Computed values

orthorhombic CuGePS (space group Pca2_1) / r2SCAN+rVV10 / calculated Kane energy EP of the lowest direct interband transition: 0.00 eV
monoclinic HfZrS6 (space group Pm) / r2SCAN+rVV10 / net spin moment: 0.00 μ_B/atom
Zn2Sn3O8 (space group P4332) / G0W0@r2SCAN (with r2SCAN's spin-orbit coupling added) / calculated G0W0+SOC direct band gap: 4.09 eV / calculated difference between the direct and fundamental band gaps (G0W0+SOC): 0.11 eV
orthorhombic Ti3Tc (space group Immm) / DFT (r2SCAN) / G: 72 GPa / Young's modulus E: 187 GPa